Calculated properties

Zn13Al16 [I-43m, No. 217] by r2SCAN meta-GGA → Zn 3d partial density of states at the Fermi level per eV per Zn atom 0.011, Al 3p partial density of states at the Fermi level per eV per Al atom 0.25
In4GaBi3 [C2/m, No. 12] by r2SCAN+rVV10 → In 5s partial density of states at the Fermi level per eV per In atom 0.092, In 5p partial density of states at the Fermi level per eV per In atom 0.31, Ga 4s partial density of states at the Fermi level per eV per Ga atom 0.11, Ga 4p partial density of states at the Fermi level per eV per Ga atom 0.26, Bi 6s partial density of states at the Fermi level per eV per Bi atom 0.042, Bi 6p partial density of states at the Fermi level per eV per Bi atom 0.43
orthorhombic cobalt diselenide [Pnnm, No. 58] by r2SCAN meta-GGA → Co 3d partial density of states at the Fermi level per eV per Co atom 0.36, Se 4p partial density of states at the Fermi level per eV per Se atom 0.22
Sc6Sb2As3Te [C2/m, No. 12] by r2SCAN meta-GGA → Sc 3d partial density of states at the Fermi level per eV per Sc atom 0.38, Sb 5s partial density of states at the Fermi level per eV per Sb atom 0.001, Sb 5p partial density of states at the Fermi level per eV per Sb atom 0.093, As 4s partial density of states at the Fermi level per eV per As atom 0.002, As 4p partial density of states at the Fermi level per eV per As atom 0.050, Te 5s partial density of states at the Fermi level per eV per Te atom 0.001
Sr2Ag4Sn3Ge [P-4m2, No. 115] by r2SCAN meta-GGA → Sr 4d partial density of states at the Fermi level per eV per Sr atom 0.37, Ag 4d partial density of states at the Fermi level per eV per Ag atom 0.080, Sn 5s partial density of states at the Fermi level per eV per Sn atom 0.047, Sn 5p partial density of states at the Fermi level per eV per Sn atom 0.64, Ge 4s partial density of states at the Fermi level per eV per Ge atom 0.080, Ge 4p partial density of states at the Fermi level per eV per Ge atom 0.47
Ba2CuGa3Sn4 [P-4m2, No. 115] by r2SCAN meta-GGA → Ba 5d partial density of states at the Fermi level per eV per Ba atom 0.24, Cu 3d partial density of states at the Fermi level per eV per Cu atom 0.081, Ga 4s partial density of states at the Fermi level per eV per Ga atom 0.091, Ga 4p partial density of states at the Fermi level per eV per Ga atom 0.21, Sn 5s partial density of states at the Fermi level per eV per Sn atom 0.063, Sn 5p partial density of states at the Fermi level per eV per Sn atom 0.33
HfNiIrZn [I-4m2, No. 119] by r2SCAN meta-GGA → Hf 5d partial density of states at the Fermi level per eV per Hf atom 0.43, Ni 3d partial density of states at the Fermi level per eV per Ni atom 0.23, Ir 5d partial density of states at the Fermi level per eV per Ir atom 0.17, Zn 3d partial density of states at the Fermi level per eV per Zn atom 0.010
Ti3Fe5 [P4/mmm, No. 123] by r2SCAN meta-GGA → Ti 3d partial density of states at the Fermi level per eV per Ti atom 0.59, Fe 3d partial density of states at the Fermi level per eV per Fe atom 0.62
Sb [Im-3m] by r2SCAN+rVV10 → Sb 5s partial density of states at the Fermi level per eV per Sb atom 0.041, Sb 5p partial density of states at the Fermi level per eV per Sb atom 0.52
Y3Ag3Ga8 [Immm, No. 71] by r2SCAN meta-GGA → Y 4d partial density of states at the Fermi level per eV per Y atom 0.42, Ag 4d partial density of states at the Fermi level per eV per Ag atom 0.051, Ga 4s partial density of states at the Fermi level per eV per Ga atom 0.031, Ga 4p partial density of states at the Fermi level per eV per Ga atom 0.13
Ca4In3Al [P4/mmm, No. 123] by r2SCAN meta-GGA → Ca 3d partial density of states at the Fermi level per eV per Ca atom 0.30, In 5s partial density of states at the Fermi level per eV per In atom 0.040, In 5p partial density of states at the Fermi level per eV per In atom 0.44, Al 3p partial density of states at the Fermi level per eV per Al atom 0.45
TiPdSb [Pnma, No. 62] by r2SCAN meta-GGA → Ti 3d partial density of states at the Fermi level per eV per Ti atom 0.95, Pd 4d partial density of states at the Fermi level per eV per Pd atom 0.087, Sb 5s partial density of states at the Fermi level per eV per Sb atom 0.010, Sb 5p partial density of states at the Fermi level per eV per Sb atom 0.041
ScZr2 [C2/m] by r2SCAN meta-GGA → Sc 3d partial density of states at the Fermi level per eV per Sc atom 1.02, Zr 4d partial density of states at the Fermi level per eV per Zr atom 0.79
LaRh3BAs [Cmcm, No. 63] by r2SCAN meta-GGA → La 5d partial density of states at the Fermi level per eV per La atom 0.35, La 4f partial density of states at the Fermi level per eV per La atom 0.050, Rh 4d partial density of states at the Fermi level per eV per Rh atom 0.40, B 2p partial density of states at the Fermi level per eV per B atom 0.094, As 4s partial density of states at the Fermi level per eV per As atom 0.012, As 4p partial density of states at the Fermi level per eV per As atom 0.36
Mg2In6Sn [P-1, No. 2] by r2SCAN meta-GGA → In 5s partial density of states at the Fermi level per eV per In atom 0.11, In 5p partial density of states at the Fermi level per eV per In atom 0.35, Sn 5s partial density of states at the Fermi level per eV per Sn atom 0.10, Sn 5p partial density of states at the Fermi level per eV per Sn atom 0.38
Au7Ga3 [P63mc, No. 186] by r2SCAN meta-GGA → Au 5d partial density of states at the Fermi level per eV per Au atom 0.094, Ga 4s partial density of states at the Fermi level per eV per Ga atom 0.10, Ga 4p partial density of states at the Fermi level per eV per Ga atom 0.37
Ag3IrCl2F6 [C2/m] by r2SCAN meta-GGA → Ag 4d partial density of states at the Fermi level per eV per Ag atom 0.044, Ir 5d partial density of states at the Fermi level per eV per Ir atom 0.40, Cl 3p partial density of states at the Fermi level per eV per Cl atom 0.036, F 2p partial density of states at the Fermi level per eV per F atom 0.039
PdTi3Se6 [R-3, No. 148] by r2SCAN meta-GGA → Pd 4d partial density of states at the Fermi level per eV per Pd atom 0.51, Ti 3d partial density of states at the Fermi level per eV per Ti atom 0.51, Se 4p partial density of states at the Fermi level per eV per Se atom 0.16
HfNbMo6 [Amm2, No. 38] by r2SCAN meta-GGA → Hf 5d partial density of states at the Fermi level per eV per Hf atom 0.36, Nb 4d partial density of states at the Fermi level per eV per Nb atom 0.37, Mo 4d partial density of states at the Fermi level per eV per Mo atom 0.46
YNi7O12 [Im-3] by r2SCAN+U → Y 4d partial density of states at the Fermi level per eV per Y atom 0.014, Ni 3d partial density of states at the Fermi level per eV per Ni atom 0.15, O 2p partial density of states at the Fermi level per eV per O atom 0.16
Sr11Al4Sn3 [Fm-3m, No. 225] by r2SCAN meta-GGA → Sr 4d partial density of states at the Fermi level per eV per Sr atom 0.26, Al 3p partial density of states at the Fermi level per eV per Al atom 0.075, Sn 5s partial density of states at the Fermi level per eV per Sn atom 0.005, Sn 5p partial density of states at the Fermi level per eV per Sn atom 0.096
Np2Pd2In [P4/mbm, No. 127] by r2SCAN meta-GGA → Np 6d partial density of states at the Fermi level per eV per Np atom 0.52, Np 5f partial density of states at the Fermi level per eV per Np atom 0.35, Pd 4d partial density of states at the Fermi level per eV per Pd atom 0.093, In 5s partial density of states at the Fermi level per eV per In atom 0.024, In 5p partial density of states at the Fermi level per eV per In atom 0.45
Y2Pt3InSi4 [P-4m2, No. 115] by r2SCAN meta-GGA → Y 4d partial density of states at the Fermi level per eV per Y atom 0.41, Pt 5d partial density of states at the Fermi level per eV per Pt atom 0.15, In 5s partial density of states at the Fermi level per eV per In atom 0.023, In 5p partial density of states at the Fermi level per eV per In atom 0.12, Si 3p partial density of states at the Fermi level per eV per Si atom 0.19
Y4ScRu5 [P4/mmm, No. 123] by r2SCAN meta-GGA → Y 4d partial density of states at the Fermi level per eV per Y atom 0.38, Sc 3d partial density of states at the Fermi level per eV per Sc atom 0.36, Ru 4d partial density of states at the Fermi level per eV per Ru atom 0.73
Y2IrAgC [P4/mmm, No. 123] by r2SCAN meta-GGA → Y 4d partial density of states at the Fermi level per eV per Y atom 0.36, Ir 5d partial density of states at the Fermi level per eV per Ir atom 0.21, Ag 4d partial density of states at the Fermi level per eV per Ag atom 0.030, C 2p partial density of states at the Fermi level per eV per C atom 0.071
Ba2BiZnS5 [Cmc21, No. 36] by r2SCAN+rVV10 → Ba 5d partial density of states at the Fermi level per eV per Ba atom 0.087, Bi 6s partial density of states at the Fermi level per eV per Bi atom 0.51, Bi 6p partial density of states at the Fermi level per eV per Bi atom 0.037, Zn 3d partial density of states at the Fermi level per eV per Zn atom 0.063, S 3p partial density of states at the Fermi level per eV per S atom 0.83
WTeS [F-43m, No. 216] by r2SCAN meta-GGA → W 5d partial density of states at the Fermi level per eV per W atom 1.13, Te 5s partial density of states at the Fermi level per eV per Te atom 0.015, Te 5p partial density of states at the Fermi level per eV per Te atom 0.58, S 3p partial density of states at the Fermi level per eV per S atom 0.23
BiHfSnO6 [P42nm, No. 102] by r2SCAN meta-GGA → Bi 6s partial density of states at the Fermi level per eV per Bi atom 0.46, Bi 6p partial density of states at the Fermi level per eV per Bi atom 0.012, Hf 5d partial density of states at the Fermi level per eV per Hf atom 0.11, Sn 5s partial density of states at the Fermi level per eV per Sn atom 0.010, Sn 5p partial density of states at the Fermi level per eV per Sn atom 0.015, O 2p partial density of states at the Fermi level per eV per O atom 0.19
HfZr2Ni9 [P4/mmm, No. 123] by r2SCAN meta-GGA → Hf 5d partial density of states at the Fermi level per eV per Hf atom 0.18, Zr 4d partial density of states at the Fermi level per eV per Zr atom 0.25, Ni 3d partial density of states at the Fermi level per eV per Ni atom 0.13
BaCu [P63/mmc, No. 194] by r2SCAN+rVV10 → Ba 5d partial density of states at the Fermi level per eV per Ba atom 0.64, Cu 3d partial density of states at the Fermi level per eV per Cu atom 0.046
Ca3Y3MnS8 [R-3m, No. 166] by r2SCAN meta-GGA → Ca 3d partial density of states at the Fermi level per eV per Ca atom 0.26, Y 4d partial density of states at the Fermi level per eV per Y atom 0.58, Mn 3d partial density of states at the Fermi level per eV per Mn atom 0.054, S 3p partial density of states at the Fermi level per eV per S atom 0.023
Sc6AgZn5 [Cmmm, No. 65] by r2SCAN meta-GGA → Sc 3d partial density of states at the Fermi level per eV per Sc atom 1.11, Ag 4d partial density of states at the Fermi level per eV per Ag atom 0.077, Zn 3d partial density of states at the Fermi level per eV per Zn atom 0.018